Computed values

Crystal	Symmetry	System	Theory	Remark	Result
C₁₀H₂₂MnN₄O₁₆P₄	P1̄, #2	under 2.5 GPa	rVV10	-	net magnetization 0.1 μB/atom
CaH₄Ti	R3̄m, #166	-	HISS	-	calculated band gap 0.0 eV
Cd₂HgTe₄Zn	Pm, #6	-	DFT (LDA)	doubtful: it includes the strain energy of another functional's geometry	ΔHf -0.3 eV per atom
Fe2WCSn	P4/mmm	+2% biaxial strain in the (001) plane, other dimensions held	DFT (LDA)	doubtful	spin-orbit-induced magnetic anisotropy energy (positive for an easy axis) 0.093 meV atom⁻¹; magnetocrystalline anisotropy energy density (positive for an easy axis) 1.180 MJ/m³
Co₂MnOs₄Pd	I4/mmm, #139	-	DFT-PBEsol	without LO-TO splitting	highest-frequency Γ mode without LO–TO splitting 262 1/cm
AlC₂LiNb₄	P6̄m2, #187	-	DFT-r2SCAN	-	crystal density 5.853 g/cc; avg. NN distance rNN 2.374 angstrom; cell parameter a 3.106 angstrom; c 14.59 angstrom; average of the 12 shortest interatomic distances from the Li site 3.127 angstrom
CoMnNi₂Pd₂	P2/m, #10	-	DFT-PBEsol	-	cell parameter a 4.399 angstrom; length of lattice vector b 2.651 angstrom; c 6.327 angstrom; crystal density 10.01 g/cc; avg. NN distance rNN 2.523 angstrom; angle β between the conventional lattice vectors a and c 93.14 degrees
BaCaMo2O8	I-4	-	DFT-PBEsol	doubtful	hole effective mass (harmonic mean over directions) 2.442 m₀